DFT results

[r2SCAN] InAs (F-43m) with Mn on 3.12% of the In sites (5.6×10²⁰ cm⁻³), periodic array of neutral dopants, at the undoped r2SCAN+rVV10 lattice, no spin-orbit coupling (remark: the same calculation in HSE06 missed its lab check): calculated carrier-induced bandgap shift at matched hole density (undoped host, uniform neutralising background) = 0.010 eV, increase in the optical gap ΔEg,opt (undoped host, equal hole density in jellium) = 0.405 eV, Drude effective mass of the pure host with as many valence-band holes on a homogeneous negative background = 0.476 m0, unscreened plasmon energy of the undoped host at matched hole density in a homogeneous neutralizing background = 1.27 eV